We ran PBEsol on a tin substitutional on aluminum (SnAl) (site 2 of 4) in Al4Te2SeS (P3m1, No. 156) (1 out of 16) (remark: doubtful: it includes the strain energy of another functional's geometry) and found that its substitutional energy is 1.24 eV.
We ran PET-OMat-S (machine-learned potential) on Ag substituting for Mn in MnZnS2 (P3m1) (1 in 9) (remark: not the ground state) and found that its substitutional energy is 0.79 eV.